Bi5La10I2 (space group Cm, no. 8)
functional: r2SCAN
mass density: 7.86 g cm⁻³
decomposition energy (negative if stable): 28 meV atom⁻¹
E_coh: 4.21 eV atom⁻¹
density of states at the Fermi level: 0.68 per eV per atom

SnBeYb (space group P63mc, no. 186)
functional: r2SCAN
mass density: 8.09 g cm⁻³
E_coh: 3.43 eV atom⁻¹
density of states at the Fermi level: 0.30 per eV per atom

Sn2Hf5Te3Se9 (space group Pm, no. 6)
functional: r2SCAN+rVV10
mass density: 6.88 g cm⁻³
decomposition energy (negative if stable): 60 meV atom⁻¹
E_coh: 4.97 eV atom⁻¹

Cr3AlC (space group Pm-3m)
functional: r2SCAN
mass density: 5.28 g cm⁻³
E_coh: 4.36 eV atom⁻¹
density of states at the Fermi level: 0.39 per eV per atom